Within RPBE//r2SCAN+rVV10, the removal of one surface atom as GeCl4(g) on Ge(100)-(2×1):H (one H on each dimer atom) with 4.7 H per nm² replaced by Cl (1.28 nm^2 surface supercell) (remark: not checked against measurements; an upper bound) is found to have a removal energy (at the easiest site found, with any ligands taken from the surface) of 2.94 eV.
The band of the bend of OH bonded to two Zr (mixed with the symmetric Zr-O stretch of OH bonded to two Zr; antisymmetric Zr-O stretch of OH bonded to two Zr; the 4th highest in wavenumber of 4 such; one mode per cell) at the reacting site before the step O-H* + SiMe3(NMe2) → O-SiMe3* + HNMe2 on hydroxylated m-ZrO2(001) (7.5 μ-OH per nm²) (supercell cross-section 1.1 nm²) was studied in rev-vdW-DF2 (remark: such values missed their lab check in r2SCAN+rVV10; less sure, as it couples to atoms that were held), where its harmonic wavenumber equals 490 cm-1.
Within PBEsol on HSE06 geometries, the germanium–vacancy complex (GeAl–VN) in wurtzite AlN (charge +1, spin 1/2, about Cs symmetry, nucleus: Al with 4 N at 1.88 to 1.90 Å, 6.17 Å from the atom with the most spin, mean of 2 alike) (remark: the isotropic part lacks core polarization) is found to have an isotropic ²⁷Al hyperfine coupling a of 11.6 MHz and an axial ²⁷Al hyperfine coupling b (A∥ = a + 2b) of 1.32 MHz.
Within r2SCAN ΔSCF, the vacancy–hydrogen complex (Va_N–H_i) in wurtzite GaN (space group P63mc) (charge +2, atom: N with 4 Ga at 1.88 to 2.00 Å, 3.2 Å from the defect) (remark: such values missed their lab check; the H fills the vacancy) is found to have a core-level N 1s binding-energy shift (relative to the perfect crystal) of 0.97 eV, an initial-state part of the N 1s shift (relative to the perfect crystal) of 1.01 eV and a final-state (screening) part of the N 1s shift (relative to the perfect crystal) of -0.04 eV.
Nickel replacing hafnium (NiHf) in zircon-type HfSiO4 (charge -1, spin 3/2, about Cs symmetry, nucleus: O with 1 Si at 1.63 Å, 1 Ni at 2.10 Å and 1 Hf at 2.21 Å, 2.1 Å from the atom with the most spin, mean of 2 alike) was studied in r2SCAN on HSE06 geometries, where its net spin on the atom (in its Voronoi cell) equals 0.100 electrons.
Within rev-vdW-DF2, the reaction Al(C2H5)2Cl* → Al(C2H5)Cl* + C2H5* on Al/Cu-terminated η2-CuAl(001) (axes b < c < a) (remark: this method missed its lab check; no saddle was found on the path) is found to have an energy of the proposed path's top above the adsorbed reactant of 0.15 eV and an energy of the proposed path's top relative to the gas-phase reactant of -1.65 eV.
Within r²SCAN, chlorine interstitial in a-Ga2O3 (at a site where it rests at charge -1 as a chloride ion, with Cl bonded to Ga at 2.63 Å, Fermi level at the conduction band minimum, against ½Cl2) (remark: a learned potential made the glass; not checked against measurements; one site in one model) is found to have a formation energy (charge -1) of -0.84 eV.
the reaction Ru(cymene)(tmm)* → Ru(cyclo[C(C(CH3)2)CHCHC(CH3)CHCH])(tmm)* + H* on Ru(0001) precovered with 1.9 tmm per nm² (1.59 nm² cell, cymene: p-cymene, tmm: trimethylenemethane) was studied in harmonic transition-state theory on optB88-vdW//rev-vdW-DF2 (remark: the same calculation in rev-vdW-DF2 missed its lab check on clean surfaces' barriers; the barrier may be too high, as the path starts above the reactants' lowest state; may be too fast, as any rise to the separated fragments isn't counted), where its log10 of the forward rate constant in s⁻¹ (200 °C) equals -1.0, its log10 of the forward rate constant in s⁻¹ (300 °C) equals 1.2 and its log10 of the forward rate constant in s⁻¹ (400 °C) equals 2.9.
The lanthanum–vacancy complex (LaZr–VO) in ordered Hf0.5Zr0.5O2 (space group Pc) (on the O sublattice with 1 Hf and 2 Zr neighbours, average bond length 2.11 Å, total magnetization 1 μB for q = +2 and 0 μB for q = +1) was studied in r²SCAN (remark: one charge would lose its carrier to a band; from an extrapolated curve; such barriers missed their lab check, and real ones can be far lower), where its classical capture barrier from the configuration-coordinate curves (electron capture at charge +2) equals 1.95 eV.
Within rev-vdW-DF2, the reaction SiHCl3* → SiHCl2* + Cl* on Si-terminated NiSi2(111) precovered with 1.7 PF3 per nm² (1.15 nm² cell) (remark: not checked against measurements; an adsorbed state may be short-lived) is found to have a reaction energy (each species adsorbed separately) of -1.09 eV.
A Hf atom (in C9H23HfN3; bonded to 3 N, and to 2 O of the surface) of the adsorbed product of the step O-Hf(NEtMe)3* + O → O-Hf(NEtMe)2(NMeCHMe)* + OH (earlier: Hf(NEtMe)4 binds at O-H and loses NEtMe as HNEtMe) on hydroxylated m-HfO2(-111) slab with 2.3 singly coordinated and 2.3 bridge-bonded OH groups per nm² of surface (surface coverage 0.76 nm⁻²) was studied in r2SCAN ΔSCF on r2SCAN+rVV10 geometries (remark: its lab check passed, but had no case like this; the product may have lower forms; less sure for a transition metal in a compound), where its core-level Hf 4f7/2 binding-energy shift (relative to the substrate's own line) equals -1.04 eV, its initial-state part of the Hf 4f7/2 shift (relative to the substrate's own line) equals -0.71 eV and its final-state (screening) part of the Hf 4f7/2 shift (relative to the substrate's own line) equals -0.33 eV.
Within HSE06 on r2SCAN geometries, an O atom (bonded to 3 Ga; 3.58 Å from the defect) at an O vacancy with one H 4.0 Å away (charge -1; as H on metal; the missing O was bonded to 2 In and 2 Zn; the metals nearest to the vacant site are In at 1.3 Å, In at 1.7 Å, In at 2.8 Å, Zn at 3.8 Å and Ga at 3.8 Å) in amorphous In-Ga-Zn-O (In:Ga:Zn = 3:1:2) (remark: such values missed their lab check; a learned potential made the glass; metals trap two of the electrons, and in HSE06 such forms are almost never as stable as charge +1) is found to have a quadrupole coupling C_Q of ¹⁷O of 6.07 MHz.
Within r²SCAN, cleavage on the (10-11) plane of Mg (space group P63/mmc) (cut between atomic planes 2.02 Å apart) is found to have a rigid separation energy (at a rigid opening of 0.15 Å) of 0.028 J/m², a rigid separation energy (at a rigid opening of 0.3 Å) of 0.101 J/m², a rigid separation energy (at a rigid opening of 0.45 Å) of 0.203 J/m², a rigid separation energy (at a rigid opening of 0.6 Å) of 0.321 J/m², a rigid separation energy (at a rigid opening of 0.74 Å) of 0.437 J/m² and a rigid separation energy (at a rigid opening of 0.8 Å) of 0.487 J/m².
the second transition state in the aqueous cleavage of the Si-O bond of Si(OH)3-OAs(OH)2 (a cluster model of arsenic-doped oxide) by H2PO4⁻ (3 further explicit waters, etchant at 1 mol/L, associative path; at this point: Si-O breaks and H transfer) was studied in ωB97M-V/SMD//B3LYP-D4, where its Si-O Wiberg bond order (bond to the leaving group) equals 0.38, its intrinsic atomic orbital charge on the central Si equals 1.86 e and its intrinsic atomic orbital charge on the leaving O equals -0.86 e.
the formation of YbC10H12N(g) from 1/2 Yb2(C5H5)4(NH2)2(s) (molecular crystal, space group I222) was studied in rev-vdW-DF2 (remark: this method missed its lab check on differences between like compounds), where its change in zero-point energy on sublimation equals -7.1 kJ/mol.
Within r²SCAN, an O atom (bonded to 3 Ga and 1 Zn; to 3 Ga without the defect; 2.61 Å from the defect) at interstitial H (charge -1; as a hydroxyl; nearest metals Ga at 2.4 Å, Zn at 2.7 Å, Ga at 2.8 Å, Ga at 3.0 Å and Ga at 3.0 Å) in amorphous oxide of Ga and Zn in the atomic ratio 2:1 (remark: not checked against measurements; a learned potential made the glass; metals trap two of the electrons; without the cell's charged background, about 0.2 eV higher per unit of positive charge; with the core hole its sign may differ) is found to have an initial-state O 1s binding-energy shift (relative to its element's mean in the defect-free film) of -0.24 eV and an initial-state O 1s binding-energy shift (relative to the same atom without the defect) of -0.02 eV.
Within PBEsol on r2SCAN geometries, an osmium interstitial defect (Os_i) in HfC (space group Fm-3m) (remark: not checked against measurements) is found to have a solution energy (against bulk Os) of 9.63 eV.
Within r²SCAN, an O atom (neighbours Zn at 1.91 Å (which has 4 O), Ga at 1.92 Å (4 O), In at 2.11 Å (3 O); 2.08 Å from the defect) at an O vacancy with one H 4.1 Å away (charge 0; as H on metal; the missing O was bonded to 1 In and 2 Ga; the metals nearest to the vacant site are In at 1.7 Å, Ga at 2.3 Å, Zn at 2.3 Å, Zn at 3.8 Å and Ga at 3.8 Å) in low-density a-InGaZnO4 (ρ = 4.75 g/cm³) (remark: a learned potential made the glass; this form is never the stable one in HSE06) is found to have a net s spin on the atom (in its PAW sphere) of 0.009 electrons and a net p spin on the atom (in its PAW sphere) of 0.072 electrons.
The gallium–zinc complex (GaSi–ZnSi) in diamond cubic Si (space group Fd-3m) (M_tot = 1 μ_B at q = 0, M_tot = 0 μ_B at q = -1) was studied in DD-r2SCAN (remark: depends on the cell's size; from an extrapolated curve; such barriers missed their lab check, and real ones can be far lower), where its classical capture barrier from the configuration-coordinate curves (electron capture at charge 0) equals 1.58 eV and its classical capture barrier from the configuration-coordinate curves (hole capture at charge -1) equals 0.51 eV.
2H-MoTe2 (P63/mmc) with Br on 1.56% of the Te sites (4.1×10²⁰ cm⁻³) (bulk layered crystal, periodic array of neutral dopants, at the undoped r2SCAN+rVV10 lattice, site symmetry 3m, no spin-orbit coupling) was studied in LAK on r2SCAN+rVV10 geometries (remark: not checked against measurements; another form is close in energy, and other methods may prefer it), where its energy of the conduction valley at K relative to the band edge (undoped host) equals 0.171 eV, its change on doping in the energy of the conduction valley at K relative to the band edge equals 0.004 eV, its depth of the valence valley at K below the valence band edge (undoped host) equals 0.025 eV and its change on doping in the depth of the valence valley at K below the valence band edge equals -0.002 eV.
Within r2SCAN+rVV10, the reaction Si-O + HBr → Si-Br + H-O of one molecule with one Si-O bond in SiOₓ glass (x = 1.75, simulated as Si40O70) (scissile bond of 1.64 Å chosen to give a low-energy product, attacked Si center 4-fold coordinated by O, departing O 2-fold by Si with a bond angle of 128°) (remark: the glass is a bond-switching model) is found to have a zero-point correction to the energy of the molecule beside the bond before it reacts (relative to the free gas and the empty glass) of 0.06 eV and a zero-point correction to the reaction energy (from the free gas and the empty glass) of 0.14 eV.
the cyclo-CCCHCHCHCH adsorption structure on Pt(111) was studied in rev-vdW-DF2, where its net Bader charge on the adsorbate equals -0.06 e, its work function change on adsorption (one adsorbate per 1.29 nm²) equals -0.80 eV and its highest harmonic wavenumber of the adsorbate equals 3101 cm-1.
Within RPBE on r2SCAN geometries, osmium replacing aluminum (OsAl) in AlTiN2 (space group I41/amd) (ordered alloy) (remark: not checked against measurements) is found to have a solution energy (against bulk Os and bulk Al) of 3.77 eV.
Within rev-vdW-DF2, gaseous Y(C17H29)(C8H8) (from the crystalline phase in P21/c with Z_prim = 4) is found to have a dipole moment of 2.05 D and a mean Y-C bond length of 2.578 Å.